r2SCAN gives Y4Sn2Sb in I-42d a ρλ figure of merit along the worst transport axis of 51.1 ×10⁻¹⁶ Ω m² and a transport spin polarization Pt of 92 %. r2SCAN predicts that marcasite-type FeP2 has an effective mass of electrons of 1.20 m_0.